First-principles data

formula & symmetry & case & theory & remark & calculated smallest direct gap [eV] \\
\hline
(10-10)-oriented rhombohedral Cs2InBiI6 surface & R-3, #148 & 10.2 Å slab & HSE & - & 1.639 \\
(1 0 0)-oriented monoclinic MgGaAs surface & C2, #5 & 11.1 Å slab & DFT-LDA & doubtful: the gap is so narrow that the bands may be crossed or inverted & 0.116 \\
(0 1 0)-oriented monoclinic RbBr2Cl surface & Cm, #8 & 12.8 Å slab & HSE & - & 3.374 \\
rhombohedral NbPo2H & R3m, #160 & two-dimensional crystal, number of layers: 1 & HISS & - & 2.265 \\